First-principles data

cubic diamond (C), substitutional S adjacent to interstitial H, spin state with total moment 1 μB for defect charge 0 and 0 μB for defect charge -1 | r²SCAN (remark: one charge would lose its carrier to a band; such values missed their lab check) | emission width at 0 K (hole capture at charge -1): 0.30 eV
the gas-phase dissociative electron attachment e⁻ + WOF4(AsH3) → WF4(AsH3)⁻ (as loosely held pieces) + O | CCSD(T)//ωB97X-D3(BJ) (remark: not checked against measurements; some of this molecule's thresholds have a large triples correction) | thermochemical threshold energy at 0 K: 5.28 eV